Formula; Space group; Method; Result
O8Se2SrZn; R-3; r2SCAN with spin–orbit coupling; "valence-band spin splitting 0.00 meV; valence-band spin-splitting strength αv 0.00 eV Å; energy separation of the spin-split conduction bands 0.00 meV; spin-splitting strength α in the conduction band 0.00 eV Å"
BrF3K2Pd; Amm2; r2SCAN with spin–orbit coupling; "valence-band spin splitting 8 meV; energy separation of the spin-split conduction bands 0.00 meV"
TlF3; Im-3; r2SCAN with spin–orbit coupling; "valence-band spin splitting 0.00 meV; valence-band spin-splitting strength αv 0.00 eV Å; energy separation of the spin-split conduction bands 0.00 meV; spin-splitting strength α in the conduction band 0.00 eV Å"
Br2HfI4In2; C2/m; r2SCAN with spin–orbit coupling; "valence-band spin splitting 0.00 meV; valence-band spin-splitting strength αv 0.00 eV Å; energy separation of the spin-split conduction bands 0.00 meV; spin-splitting strength α in the conduction band 0.00 eV Å"
C36H30As2N2O4Pd; P-1; r2SCAN with spin–orbit coupling; "valence-band spin splitting 0.00 meV; valence-band spin-splitting strength αv 0.00 eV Å; energy separation of the spin-split conduction bands 0.00 meV; spin-splitting strength α in the conduction band 0.00 eV Å"
Hg3ZrSe2Cl6; P21/c; r2SCAN with spin–orbit coupling; "valence-band spin splitting 0.00 meV; valence-band spin-splitting strength αv 0.00 eV Å; energy separation of the spin-split conduction bands 0.00 meV; spin-splitting strength α in the conduction band 0.00 eV Å"
CeTe4Br6; C2/m; r2SCAN with spin–orbit coupling; "valence-band spin splitting 0.00 meV; valence-band spin-splitting strength αv 0.00 eV Å; energy separation of the spin-split conduction bands 0.00 meV; spin-splitting strength α in the conduction band 0.00 eV Å"
C11H16N3O8P; P-1; r2SCAN with spin–orbit coupling; "valence-band spin splitting 0.00 meV; valence-band spin-splitting strength αv 0.00 eV Å; energy separation of the spin-split conduction bands 0.00 meV; spin-splitting strength α in the conduction band 0.00 eV Å"
BiK2S4Sb; P2/m; r2SCAN with spin–orbit coupling; "valence-band spin splitting 0.00 meV; valence-band spin-splitting strength αv 0.00 eV Å; energy separation of the spin-split conduction bands 0.00 meV; spin-splitting strength α in the conduction band 0.00 eV Å"
InGeF3; P21; r2SCAN with spin–orbit coupling; "valence-band spin splitting 0.00 meV; energy separation of the spin-split conduction bands 0.00 meV"
Al5AuS8; F-43m; r2SCAN with spin–orbit coupling; "valence-band spin splitting 54 meV; energy separation of the spin-split conduction bands 0.00 meV"
CsLa2LiO4; Cmcm; r2SCAN with spin–orbit coupling; "valence-band spin splitting 0.00 meV; valence-band spin-splitting strength αv 0.00 eV Å; energy separation of the spin-split conduction bands 0.00 meV; spin-splitting strength α in the conduction band 0.00 eV Å"
H6Na2O6Ti; R-3; r2SCAN with spin–orbit coupling; "valence-band spin splitting 0.00 meV; valence-band spin-splitting strength αv 0.00 eV Å; energy separation of the spin-split conduction bands 0.00 meV; spin-splitting strength α in the conduction band 0.00 eV Å"
AlCl4FK2; P4/mmm; r2SCAN with spin–orbit coupling; "valence-band spin splitting 0.00 meV; valence-band spin-splitting strength αv 0.00 eV Å; energy separation of the spin-split conduction bands 0.00 meV; spin-splitting strength α in the conduction band 0.00 eV Å"
BeCsF6Y; P2_1/m; r2SCAN with spin–orbit coupling; "valence-band spin splitting 0.00 meV; valence-band spin-splitting strength αv 0.00 eV Å; energy separation of the spin-split conduction bands 0.00 meV; spin-splitting strength α in the conduction band 0.00 eV Å"
BaCa2N4W; Pbca; r2SCAN with spin–orbit coupling; "valence-band spin splitting 0.00 meV; valence-band spin-splitting strength αv 0.00 eV Å; energy separation of the spin-split conduction bands 0.00 meV; spin-splitting strength α in the conduction band 0.00 eV Å"
Rb2PbHg2Se4; C2/m; r2SCAN with spin–orbit coupling; "valence-band spin splitting 0.00 meV; valence-band spin-splitting strength αv 0.00 eV Å; energy separation of the spin-split conduction bands 0.00 meV; spin-splitting strength α in the conduction band 0.00 eV Å"
BGa3N4; Cm; r2SCAN with spin–orbit coupling; "valence-band spin splitting 0.00 meV; energy separation of the spin-split conduction bands 0.00 meV"
Pa(PO4)F2; Pmmn; r2SCAN with spin–orbit coupling; "valence-band spin splitting 0.00 meV; valence-band spin-splitting strength αv 0.00 eV Å; energy separation of the spin-split conduction bands 0.00 meV; spin-splitting strength α in the conduction band 0.00 eV Å"
Pb2Bi2S5; P-3m1; r2SCAN with spin–orbit coupling; "valence-band spin splitting 0.00 meV; valence-band spin-splitting strength αv 0.00 eV Å; energy separation of the spin-split conduction bands 0.00 meV; spin-splitting strength α in the conduction band 0.00 eV Å"
Al3O7P; R3m; r2SCAN with spin–orbit coupling; "valence-band spin splitting 0.00 meV; energy separation of the spin-split conduction bands 0.00 meV"
KBaSbO4; I4mm; r2SCAN with spin–orbit coupling; "valence-band spin splitting 0.00 meV; energy separation of the spin-split conduction bands 0.00 meV; spin-splitting strength α in the conduction band 0.06 eV Å"
CdF8Sr3; I4/mmm; r2SCAN with spin–orbit coupling; "valence-band spin splitting 0.00 meV; valence-band spin-splitting strength αv 0.00 eV Å; energy separation of the spin-split conduction bands 0.00 meV; spin-splitting strength α in the conduction band 0.00 eV Å"
Kurrol's salt (NaPO3); P21/c; r2SCAN with spin–orbit coupling; "valence-band spin splitting 0.00 meV; valence-band spin-splitting strength αv 0.00 eV Å; energy separation of the spin-split conduction bands 0.00 meV; spin-splitting strength α in the conduction band 0.00 eV Å"